Simulation summary

* YSi3N5 [P212121], holes: HSE06+SOC maximum S²σ/τ at 600 K 14 ×10¹⁰ W/(m K² s), maximum S²σ/τ at 900 K 15 ×10¹⁰ W/(m K² s)
* Ag8Au2Zn3 [P-1], 197Au Mössbauer spectrum: r²SCAN quadrupole splitting (QS) at the Au site 0.93 mm/s, principal component of the electric field gradient at the gold site 8.18 ×10²¹ V/m², EFG asymmetry (Au) 0.67
* thorium silicate (ThSiO4) [P2_1/c], negative charge carriers (e⁻): HSE06+SOC (remark: The electrons are so heavy that they may hop rather than move in bands, which the calculation assumes) maximum S²σ/τ at room temperature 6.4 ×10¹⁰ W/(m K² s), maximum S²σ/τ at 600 K 7.5 ×10¹⁰ W/(m K² s), maximum S²σ/τ at 900 K 7.1 ×10¹⁰ W/(m K² s)
* Y4C2Bi [Cmcm]: r²SCAN ΔH_f -0.6 eV/atom
* strontium bismuth tantalate (SrBi2Ta2O9) [Aea2], Bi vacancy defect (VBi): HSE (remark: By its imaginary polar vibration the perfect crystal would distort at 0 K, and these numbers are for the undistorted form) (+3/+2) defect level above the top of the valence band 0.05 eV, (+3/+2) defect level below the bottom of the conduction band 3.65 eV
* ScSe2 [C2/m], As substituting for Se (AsSe), site multiplicity 4, Wyckoff letter i, coordinates 0.46, 0, 0.79: DD-RSH-CAM (0/-1) defect level above the top of the valence band 0.86 eV, (0/-1) defect level below the bottom of the conduction band 0.21 eV
* Rb4AuI2Br [P2/m], 197Au Mössbauer spectrum: r2SCAN+rVV10 quadrupole splitting (QS) at the Au site -0.18 mm/s, principal component of the electric field gradient at the gold site -1.69 ×10²¹ V/m², EFG asymmetry (Au) 0.22
* Be2Sn2AsP3 [C2]: HSE06+SOC intrinsic S(900 K) along the σ_max axis 17 μV/K, intrinsic thermopower along the second most conductive direction at 900 K -158 μV/K, intrinsic thermopower along the third most conductive direction at 900 K 461 μV/K
* La6Ru2Au [C2/m]: r²SCAN Au quadrupolar coupling constant C_Q (absolute value) 284 MHz, highest Au NQR frequency 146 MHz
* Fe5Co6Ge [Immm]: r2SCAN+SOC magnetocrystalline anisotropy coefficient 0.14 MJ/m³, magnetocrystalline anisotropy (MCA) 0.011 meV per magnetic atom, magnetocrystalline anisotropy field μ₀H_A 0.16 T, dimensionless magnetic hardness (κ) 0.19, theoretical limit of the magnetic energy product (BH)_max 257 kJ/m³
* nitrous oxide (N2O) [Pnma]: r2SCAN+rVV10 shifted to the HSE06 gap Abbe number V_d 46
* amorphous S0.81Ga0.19: r2SCAN+rVV10 E_form -0.259 eV/atom
* silver(II) disulfate (AgS2O7) [P-1], at a temperature of 300 K: r²SCAN lattice thermal conductivity 1.3 W/(m K), lattice contribution to thermal conductivity in the isotopically pure limit 1.3 W/(m K), κ_L at 100 nm grain size 1.2 W/(m K), phonon thermal diffusivity D_ph 0.74 mm²/s, heat-capacity-weighted anharmonic linewidth (% of frequency) 3.6
* Y4CoGa3 [Pmm2]: r²SCAN Curie temp. 284 K
* Y3PdAu2In3 [P-62m]: r²SCAN principal component of the electric field gradient at the gold site 24.2 ×10²¹ V/m², EFG asymmetry (Au) 0.00, Au quadrupolar coupling constant C_Q (absolute value) 319 MHz, highest Au NQR frequency 160 MHz
* CaZr2Ir2 [I4/mmm], 193Ir Mössbauer spectrum: r²SCAN quadrupole splitting (QS) at the Ir site -3.92 mm/s, principal component of the electric field gradient at the iridium site -25.4 ×10²¹ V/m², EFG asymmetry (Ir) 0.00
* BaScPd [P4/nmm]: r²SCAN DOS(E_F) 0.68 per eV per atom, bare electronic specific heat coefficient γ 4.80 mJ/(mol K²)
* a-Ti0.7Ga0.3O1.85–4H-SiC interface: r2SCAN with hybrid band edges (remark: a learned potential made the glass; this method failed a lab check: barrier for electrons) conduction band discontinuity (barrier for electrons) -0.134 eV
* K6Co3Cl14 [P1]: r2SCAN+U+rVV10 E_above_hull 45 meV/atom, mass per unit volume 2.41 g/cm^3
* Ti2AuGa [P4/mmm]: r²SCAN Au quadrupolar coupling constant C_Q (absolute value) 232 MHz, highest Au NQR frequency 116 MHz
* KAlH4P4O14 [P-1], at a temperature of 300 K: r2SCAN+rVV10 percentage contribution of four-phonon processes to the scattering of heat-carrying phonons 8, wave-like tunneling share of κ_L in percent 12
* Fe2Co5 [P-1]: r2SCAN+SOC Fe orbital moment for magnetization along [1 0.10 0.12] 0.052 Bohr magnetons, Fe orbital moment for magnetization along [0.04 1 0.33] 0.052 Bohr magnetons
* Co(VO)2(PO4)2·4H2O [P-1], at 300 K: r2SCAN+U percentage contribution of four-phonon processes to the scattering of heat-carrying phonons 13, wave-like tunneling share of κ_L in percent 13
* La2RuIrGe4 [Amm2]: r²SCAN Ir quadrupolar coupling constant C_Q (absolute value) 93.3 MHz, highest Ir NQR frequency 46.7 MHz
* beta-copper(I) tetraiodomercurate(II): r2SCAN+rVV10 Hg quadrupolar coupling constant C_Q (absolute value) 8.17 MHz, highest Hg NQR frequency 4.08 MHz
* ZnGaF6 [R-3]: r2SCAN shifted to the HSE06 gap direct optical absorption coefficient α at λ = 589 nm 30 per μm
* KZn2(BO3)Br2 [R32], at 300 K: r²SCAN lattice thermal conductivity along the a axis 1.7 W/(m K), κ_L,b 1.7 W/(m K), c-axis lattice thermal conductivity 0.84 W/(m K)
* Sr2MnPt2 [Immm]: r²SCAN principal component of the electric field gradient at the platinum site -29.4 ×10²¹ V/m², EFG asymmetry (Pt) 0.54
* barium zinc niobate (Ba3ZnNb2O9) [P-3m1], p-type carriers: HSE06+SOC S (900 K, doping 1e+18 cm⁻³) 852 μV/K, S (900 K, doping 1e+19 cm⁻³) 653 μV/K, S (900 K, doping 1e+20 cm⁻³) 455 μV/K, S (900 K, doping 1e+21 cm⁻³) 258 μV/K
* IrAgZn2 [P4/mmm]: r²SCAN principal component of the electric field gradient at the iridium site -13.7 ×10²¹ V/m², EFG asymmetry (Ir) 0.00, Ir quadrupolar coupling constant C_Q (absolute value) 271 MHz, highest Ir NQR frequency 135 MHz
* CuGa2AsTe2 [I-4m2], Nd on Cu's site: HSE (remark: further charges may be stable; 4f levels left out) (+2/0) defect level above the top of the valence band 0.63 eV, (+2/0) defect level below the bottom of the conduction band 0.31 eV
* Ti3Cu2Au2 [I4/mmm]: r²SCAN principal component of the electric field gradient at the gold site -16.9 ×10²¹ V/m², EFG asymmetry (Au) 0.00